compound	symmetry	method	calculated band gap [eV]
PuS3Th2	C2/m	DFT-HSE06	0.00